Computed values

r2SCAN+rVV10 run on I4/mcm Zr2Ni(211) on I41/amd YSi2(001) finished: ideal work of separation = 3.83 J m-2, minimum distance across the interface d_min = 2.19 angstrom, Φ(Zr2Ni) − Φ(YSi2) = -0.44 eV
r2SCAN+rVV10 run on rhombohedral PtTe (0001)/tetragonal Si3Ge (210) [diamond structure (310)] junction (remark: this method failed a lab check: work of separation) finished: ideal work of separation = 0.94 J m-2
r2SCAN+rVV10 run on cubic NiMnSb (110)/orthorhombic TiGe2 (111) junction finished: ideal work of separation = 2.23 J m-2, minimum distance across the interface d_min = 2.30 angstrom, Φ(NiMnSb) − Φ(TiGe2) = 0.08 eV
r2SCAN+rVV10 run on cubic Ge (110)/orthorhombic PbZrO3 (001) junction finished: ideal work of separation = 0.85 J m-2, minimum distance across the interface d_min = 1.88 angstrom, interfacial dipole energy = 1.62 eV
r2SCAN+rVV10 run on rock-salt ThSe (100)/tetragonal TiAl (001) junction finished: ideal work of separation = 2.21 J m-2, minimum distance across the interface d_min = 2.54 angstrom, Φ(ThSe) − Φ(TiAl) = -2.02 eV
r2SCAN+rVV10 run on Fd-3m Lu2Sn2O7(110) on Fm-3m ZrO2(110) finished: ideal work of separation = 2.02 J m-2, minimum distance across the interface d_min = 2.05 angstrom, interfacial dipole energy = 0.36 eV
r2SCAN+rVV10 run on tetragonal MoO2 (101)/orthorhombic Zr3AlN (001) junction finished: ideal work of separation = 3.41 J m-2, minimum distance across the interface d_min = 2.03 angstrom
r2SCAN+rVV10 run on double-layer CuSe2Cl finished: W_sep = 0.283 J m-2, interfacial shear stiffness = 21.1 GPa/nm, van der Waals gap (nucleus to nucleus) = 2.308 angstrom
r2SCAN+rVV10 run on tetragonal YSi2 (001)/half-Heusler YPtSb (110) junction (remark: this method failed a lab check: work of separation) finished: ideal work of separation = 1.87 J m-2
r2SCAN+rVV10 run on Zn (0001)/TaN-terminated Ta2N (10−11) interface finished: ideal work of separation = 1.92 J m-2, Wad (capped at 2γ_metal) = 1.15 J m-2, Young contact angle θY = 0 degrees, interface distance d_int = 1.98 angstrom
r2SCAN+rVV10 run on orthorhombic BaI2 (001)/rhombohedral Ga2O3 (10-11) junction finished: ideal work of separation = 0.67 J m-2, minimum distance across the interface d_min = 2.75 angstrom, interfacial dipole energy = -0.44 eV
r2SCAN+rVV10 run on P-3m1 HfS2(0001) on Ia-3 Dy2O3(110) finished: ideal work of separation = 0.46 J m-2, minimum distance across the interface d_min = 2.81 angstrom, interfacial dipole energy = 0.68 eV
r2SCAN+rVV10 run on P21/c ZrO2(11-1) on P212121 Rb2S5(001) finished: ideal work of separation = 0.50 J m-2, minimum distance across the interface d_min = 2.65 angstrom, interfacial dipole energy = 1.24 eV
r2SCAN+rVV10 run on Pnma SrZrO3(010) on Pbcm CaNb2O4(100) finished: ideal work of separation = 0.82 J m-2, minimum distance across the interface d_min = 2.09 angstrom, interfacial dipole energy = -1.04 eV
r2SCAN+rVV10 run on orthorhombic Ag2SO4 (001)/rhombohedral Ba2BiSbO6 (10-11) junction finished: ideal work of separation = 0.99 J m-2, minimum distance across the interface d_min = 2.21 angstrom, interfacial dipole energy = 2.58 eV
r2SCAN+rVV10 run on Fd-3m LaMg2(111) on Pm-3m LaZn(111) finished: ideal work of separation = 1.93 J m-2, minimum distance across the interface d_min = 2.71 angstrom, Φ(LaMg2) − Φ(LaZn) = -0.32 eV